Simulation summary

1. intermetallic Pt4CuAl3 in Fmmm, (100) facet, 5.9-Å-thick slab: PET-OMAD-S (machine-learned potential) surface energy γ 1.77 J m⁻²
2. Cd7MgSe6Te2 in C2, As replacing Se (site 2 of 3), site fraction 1/18: MACE-MPA-0 (machine-learned potential) substitution energy 1.33 eV